| compound | system | functional | remark | energy of the segregated solute minus that of the solute on an interstitial site in bulk Ru [eV] |
|---|---|---|---|---|
| B at the (11-23)[1-100] symmetric tilt grain boundary in hcp Ru | substituting for Ru 1.2 Å from the boundary plane, one solute atom per 0.83 nm² | r2SCAN meta-GGA | this method missed its lab check | -0.58 |